Simulation summary

Crystal & Symmetry & Theory & Result \\
\hline
BaZn2 & Imma & r2SCAN+rVV10 & formation energy from the elements -0.2 eV atom⁻¹ \\
Ga4SnSb2Te & I-42m & HSE06 hybrid DFT & calculated lowest direct bandgap 0.68 eV \\